Simulation summary

The Cu_Ru–Cu_Ru defect pair in ruthenium metal in P6_3/mmc, no. 194 (96-site cell, d_pair = 2.63 Å, site-to-site distance 2.65 Å, 4 host neighbors in common) was studied in r2SCAN meta-GGA, where its change in the relaxation volume on pairing equals -0.1 Å³, its largest displacement of a host atom equals 0.02 Å, its Bader charge of Cu equals 0.06 e, its shortest Cu-Ru distance equals 2.64 Å and its displacement of Cu off the lattice site equals 0.01 Å. Within r2SCAN meta-GGA, the complex formed by two interstitial nitrogen atoms in ruthenium monoaluminide in Pm-3m, no. 221 (CsCl-type host, 108-site supercell, N–N distance 3.65 Å, 1 host neighbour shared, environment of each N 2 Al + 4 Ru) is found to have a change in the relaxation volume on pairing of 0.0 Å³, a largest displacement of a host atom of 0.34 Å, a Bader charge of N of -1.69 e and a shortest N-Al distance of 1.82 Å. Within r2SCAN meta-GGA, the Ge_Si–C_Ni pair with C off-center in nickel monosilicide in Pnma, no. 62 (MnP structure type, 96-site cell, separated by 2.01 Å (2.26 Å between the unrelaxed lattice sites), 1 common host neighbour(s), C with 3 Si and 1 Ni neighbours) is found to have a change in the relaxation volume on pairing of -0.2 Å³, a largest displacement of a host atom of 0.20 Å, a Bader charge of Ge of 0.54 e, a shortest Ge-Ni distance of 2.33 Å, a displacement of Ge off the lattice site of 0.56 Å and a Bader charge of C of -2.26 e. Within r2SCAN meta-GGA, the Cu-F complex (substitutional Cu and off-center substitutional F on two Mo sites) in molybdenum in Im-3m, no. 229 (supercell of 108 sites, pair distance 3.29 Å, ideal sites 2.73 Å apart, 1 shared host neighbour, F with 5 neighbouring Mo) is found to have a change in the relaxation volume on pairing of 0.0 Å³, a largest displacement of a host atom of 0.10 Å, a Bader charge of Cu of -0.38 e, a shortest Cu-Mo distance of 2.70 Å, a displacement of Cu off the lattice site of 0.13 Å and a Bader charge of F of -0.80 e.